First-principles data

Q: What does r2SCAN meta-GGA give for ZrBe₂C₂ (P3̄m1)?
A: The E_f is -0.5 eV atom⁻¹.

Task: estimate the r2SCAN+rVV10 result for CuSnOF7 (Pc).
Answer: E_f -2.0 eV atom⁻¹

Task: estimate the r2SCAN meta-GGA result for In (R3̄m) (spin-restricted).
Answer: E_f 0.0 eV atom⁻¹

Q: What does r2SCAN meta-GGA give for Tb₃Fe₂Si₃ (Cmcm)?
A: The E_f is -0.6 eV atom⁻¹.